First-principles data

When orthorhombic LiGdSi2N4(101) surface (Pca21) is calculated with DFT (r2SCAN), the specific surface energy is 1.72 J/m^2.
We ran DFT (r2SCAN) on the (001) surface of Ti2Ge3Si (C2221) and found that its specific surface energy is 1.74 J/m^2.